- adsorbate-free Ir (111) facet, intact adsorbed AlMeCl2, θ = 0.98 nm⁻²: r2SCAN on r2SCAN+rVV10 geometries work function after adsorption 5.56 eV
- bare β-Si3N4(0001), etch step HBr(g) → Br (on 1 Si) + H (on 1 N) (HBr splitting its H-Br bond, starting over Si and N), 1.50 nm² cell: HSE06-D3(BJ)//r2SCAN+rVV10 (remark: not checked against measurements; the surface is metastable, as it has a lower form) E_ads before reaction (negative = bound) -0.95 eV, reaction energy from the separated reactants to the product -3.68 eV
- 4H-SiC (P63mc) with Ga on 6.25% of the C sites (3.0×10²¹ cm⁻³), periodic array of neutral dopants, site beside 4 Si (hexagonal), at the undoped r2SCAN lattice, site symmetry 3m, no spin-orbit coupling: TASK on r2SCAN geometries (remark: not checked against measurements; another form is close in energy, and other methods may prefer it; the valence band edge is ill-defined) calculated mean energy of the majority-spin Ga p level in the gap (above the valence band edge) 0.32 eV, calculated bottom of the majority-spin Ga p level in the gap (above the valence band edge) -0.86 eV, calculated top of the majority-spin Ga p level in the gap (above the valence band edge) 0.95 eV, filling fraction of the majority-spin Ga p impurity level within the gap 100 %, share on Ga of the majority-spin Ga p level in the gap 32 %
- rutile TiO2 [P42/mnm], substitutional Mg impurity at the Ti site (Mg_{Ti}), Q = -1, S = 1/2, point group ~Cs: DFT-HSE06 (remark: this charge is never the stable one) spin population summed over all Mg atoms 0.00 electrons, spin population summed over all O atoms 1.05 electrons, spin population summed over all Ti atoms -0.05 electrons